{"compound": "film of P4̄m2 InGaP₂ (112) [zincblende (110)] on Ia3̄ La₂O₃ (110)", "method": "r²SCAN+rVV10 with HSE06 band edges", "ΔEv (InGaP₂ relative to La₂O₃) [eV]": 2.42, "ΔEc (InGaP₂ relative to La₂O₃) [eV]": -0.71}
{"compound": "film of C2/c Y₂SiO₅ (101̄) on F4̄3m ZnTe (110)", "method": "r²SCAN+rVV10 with HSE06 band edges", "ΔEv (Y₂SiO₅ relative to ZnTe) [eV]": -2.64, "ΔEc (Y₂SiO₅ relative to ZnTe) [eV]": 1.89}
{"compound": "film of P4₂/nmc HfO₂ (100) on Pna2₁ CdP₂ (100)", "method": "r²SCAN+rVV10 with HSE06 band edges", "ΔEv (HfO₂ relative to CdP₂) [eV]": -2.63, "ΔEc (HfO₂ relative to CdP₂) [eV]": 1.56}
{"compound": "I-42d AgGaSe2(103) on I-42d AgAlSe2(103), fit 4", "method": "r²SCAN+rVV10 with HSE06 band edges", "remark": "not checked against measurements", "ΔEv (AgGaSe₂ relative to AgAlSe₂) [eV]": 0.30, "ΔEc (AgGaSe₂ relative to AgAlSe₂) [eV]": -0.63}
{"compound": "film of Imm2 SrSi₆N₈ (100) on Fm3̄m PbS (100)", "method": "r²SCAN+rVV10 with HSE06 band edges", "ΔEv (SrSi₆N₈ relative to PbS) [eV]": -2.01}
{"compound": "film of R3̄m RbLaSe₂ (0001) on Pnma BaSi₂O₅ (100)", "method": "r²SCAN+rVV10 with HSE06 band edges", "ΔEv (RbLaSe₂ relative to BaSi₂O₅) [eV]": 2.34, "ΔEc (RbLaSe₂ relative to BaSi₂O₅) [eV]": -1.47}
{"compound": "I-42d CaGeN2(100) on I-43d Bi4Ge3O12(110)", "method": "r²SCAN+rVV10 with HSE06 band edges", "ΔEv (CaGeN₂ relative to Bi₄Ge₃O₁₂) [eV]": 2.49}
{"compound": "Cmce P(010) on R-3m Bi2Se3(0001)", "method": "r²SCAN+rVV10 with HSE06 band edges", "ΔEv (P relative to Bi₂Se₃) [eV]": 1.08}